r2SCAN predicts that an H atom (neighbours In at 1.72 Å (which has 4 O); nearest O at 2.83 and 2.94 Å) at interstitial H (charge -1; as H on metal; nearest metals In at 1.7 Å, Zn at 3.2 Å, Ga at 3.4 Å, Ga at 3.7 Å and Zn at 3.8 Å) in amorphous InGaZnO4 of low density (4.75 g/cm³) (remark: such values missed their lab check, which had only other elements; a learned potential made the glass; usually not the lowest form at this charge) has a quadrupole coupling C_Q of ²H of 0.060 MHz and a field-gradient asymmetry η of 0.05. transition-state theory on r²SCAN+rVV10 predicts that the reaction O-H* + SiMe3(NMe2) → O-SiMe3* + HNMe2 (SiMe3(NMe2) = (dimethylamino)trimethylsilane) on monoclinic HfO2(-111) hydroxylated to 2.3 OH/nm² at terminal sites and 2.3 OH/nm² at bridging sites (1.31 nm² periodic slab, gas held at 10 Pa) (remark: this method missed its lab check on sticking probabilities; the adsorbed and transition states count from slightly different forms of the surface; the reference surface relaxed to a lower form) has a Arrhenius activation energy of the reaction from the adsorbed state (250 °C) of 0.83 eV, a log10 of the prefactor of the reaction from the adsorbed state in s⁻¹ (250 °C) of 12.7 and a log10 of the rate constant of the reaction from the adsorbed state in s⁻¹ (250 °C) of 4.7. RPBE//rev-vdW-DF2 predicts that Ru(acac)2(CO) adsorbed on Ru(0001) (acac: acetylacetonate) (remark: the same calculation in rev-vdW-DF2 missed its lab check) has a formation energy (against Ru(s), CH4(g), H2O(g) and H2(g)) of 15.18 eV. RPBE//r²SCAN+rVV10 gives the reaction Ta-O-H* + HfCl4 → Ta-O-HfCl3* + HCl (next cycle's ligand exchange; following O-H* + TaCl5 → O-TaCl4* + HCl and then O-TaCl4* + H2O → O-TaCl3(OH)* + HCl and then O-TaCl3(OH)* + H2O → O-TaCl2(OH)2* + HCl and then O-TaCl2(OH)2* + H2O → O-TaCl(OH)3* + HCl and then O-TaCl(OH)3* + H2O → O-Ta(OH)4* + HCl; the grafted Ta is bonded to one O and one OH of the surface) on hydroxylated α-cristobalite SiO2(101) with 4.9 single silanols per nm² (1.63 nm² simulation cell) (remark: r2SCAN+rVV10 missed its lab check on barriers; a higher saddle may lie on the way) an activation barrier (from the adsorbed state) of 1.12 eV, a transition-state energy (relative to the separated reactants) of 0.35 eV, a reverse barrier (from the adsorbed products) of 0.22 eV and an overall barrier (largest rise from any state to a later one, desorption included) of 1.12 eV. RPBE//rev-vdW-DF2 gives CH3CH(CH2)NC* + O* → CH3C(CH2)NC* + OH* on Ni(111) (remark: not checked against measurements) a reaction energy (each species adsorbed separately) of 0.19 eV. HSE06 on r²SCAN+rVV10 geometries predicts that layered hexagonal (held flat) GaN with Ca on 16.7% of the cation sites and Hf on 16.7% of the cation sites (stress-free, one quasi-random Ga32Ca8Hf8N48 cell) (remark: not checked against measurements) has an energy relative to the wurtzite phase of 247.4 meV per formula unit. rev-vdW-DF2//r²SCAN+rVV10 predicts that the reaction MoF6 → MoF5* + F* on clean amorphous Al2O3 (1.11 nm² periodic slab model) (remark: r2SCAN+rVV10 missed its lab check on barriers; a higher saddle may lie on the way; one patch of a glass that a learned potential made; the adsorbed molecule has a nearly broken bond) has an activation barrier (from the adsorbed state) of 0.09 eV. DD-r²SCAN + one-dimensional multiphonon theory with HSE06 coupling predicts that an interstitial B atom (B(i)) in Si-I (M_tot = 0 μ_B at q = +1, M_tot = 1 μ_B at q = 0) (remark: one charge is never the lowest (negative U); the carrier changes its orbital on the way; such values missed their lab check badly, and real capture can be far faster) has a direct multiphonon capture cross-section at 300 K (hole capture at charge 0) of 2.9e-16 cm². PBE0-D3(BJ)/SMD//B3LYP-D4 gives the oxidative attack of HO2⁻ on the Si–Si bond of the Si(OH)F2–SiH3 cluster model of Si in water (extra explicit H2O: 3, etchant: 1 mol/L, reaction type: multistep oxidation) (remark: this method missed its lab check) a Gibbs energy of the reactant complex relative to the separated reactants (25 °C) of -31.2 kJ/mol, a Gibbs energy of the first transition state relative to the separated reactants (Si-O forms and 2 H transfers, 25 °C) of 2.7 kJ/mol, a Gibbs energy of the intermediate relative to the separated reactants (adduct, 25 °C) of -35.2 kJ/mol, a Gibbs energy of the second transition state relative to the separated reactants (Si-O forms, Si-Si breaks, O-O breaks and H transfer, 25 °C) of -17.1 kJ/mol and a Gibbs energy of the product complex relative to the separated reactants (25 °C) of -560.3 kJ/mol. rev-vdW-DF2 predicts that SiH4* dissociation to SiH3* + H* on Cl/Rh(111) with 7.0 Cl atoms/nm² (periodic surface cell of 1.01 square nanometres) has a Si-H distance in the transition state (breaking bond) of 2.17 Å, a magnitude of the transition state's imaginary frequency (rigid slab) of 256 cm-1, a net Bader charge on the adsorbate in the transition state of 0.85 e and a zero-point correction to the forward barrier of -0.02 eV.